First-principles data

formula	theory	remark	σEm,LR over samples, from the deepest site, q = +1 [eV]
interstitial H in amorphous In-Hf-Zn-O with an In:Hf:Zn atomic ratio of 3:1:2	DD-PBE0	a learned potential made the glass; the activation energy is too high, to judge by measurements on In-Ga-Zn oxides	0.20